Calculated properties

According to GGA-PBEsol, Ca2Co4Ge4LuY (space group C2/m, No. 12) (remark: doubtful: the cell and its end members may not have kept one structure) has an excess enthalpy over a mechanical mixture of P-3m1 CaYCo2Ge2 and P-3m1 CaLuCo2Ge2 of 5.273 meV atom⁻¹.